Simulation summary

[RPBE ΔSCF on r²SCAN+rVV10 geometries] Ir(111) (clean surface), N atom (bonded to 2 C and Si; one of 2 alike) of intact adsorbed SiH2(NEt2)2, coverage 0.63 per nm² (remark: not checked against measurements; at best metastable, as a reacted form is lower): core-level N 1s binding-energy shift (relative to N bonded to 2 C and Si in gaseous SiH2(NEt2)2, after adding the adsorbate-free surface's work function) = -0.10 eV